First-principles data

TaW4C5 [P-6m2, hexagonal], (0001) biaxial strain, ε = +1.5%
functional: PBEsol
strain normal to the (0001) plane: -0.538 %

GaAl3O6 [R3, rhombohedral], (0001) biaxial strain, ε = +0.75%
functional: LDA
strain normal to the (0001) plane: -0.432 %

Mn3PtNi2Sb3 [P3m1, trigonal], (0001) biaxial strain, ε = -1%
functional: PBEsol
strain normal to the (0001) plane: 1.010 %

Sc2In2Al3N7 [R3m, rhombohedral], (0001) biaxial strain, ε = +1.5%
functional: PBEsol
strain normal to the (0001) plane: -0.595 %

Mo2SSe2Te [P3m1, trigonal], (0001) biaxial strain, ε = +1.6%
functional: PBE+D3(BJ)
strain normal to the (0001) plane: -0.634 %

NaGdSSe [R3m], -1.5% biaxial strain in the (0001) plane
functional: PBEsol
strain normal to the (0001) plane: 1.220 %

FePtNi [P3m1, trigonal], (0001) biaxial strain, ε = +1%
functional: PBEsol
strain normal to the (0001) plane: -0.667 %

PbGeCSi [P3m1, trigonal], (0001) biaxial strain, ε = -2.4%
functional: PBEsol
strain normal to the (0001) plane: 0.990 %

InBP2 [R3m, rhombohedral], (0001) biaxial strain, ε = +2.4%
functional: PBE
strain normal to the (0001) plane: -0.953 %

Nb7Co6 [R-3m], -0.75% biaxial strain in the (0001) plane
functional: PBE
strain normal to the (0001) plane: 0.626 %

Mo3ReS8 [P-6m2], +2% biaxial strain in the (0001) plane
functional: PBE+D3(BJ)
strain normal to the (0001) plane: -0.840 %

HfWN2 [P-6m2], +2.4% biaxial strain in the (0001) plane
functional: PBE
strain normal to the (0001) plane: -2.282 %

PbSi4C2Ge3 [R3m, rhombohedral], (0001) biaxial strain, ε = -1.2%
functional: rev-vdW-DF2
strain normal to the (0001) plane: 0.395 %

HfZr2Ti2N5 [R3m, rhombohedral], (0001) biaxial strain, ε = -0.75%
functional: PBEsol
strain normal to the (0001) plane: 0.591 %

LaLuAl2O6 [R32, rhombohedral], (0001) biaxial strain, ε = -1.2%
functional: r²SCAN
strain normal to the (0001) plane: 0.588 %

Zr6CN3 [R3, rhombohedral], (0001) biaxial strain, ε = -3%
functional: r²SCAN
strain normal to the (0001) plane: 2.042 %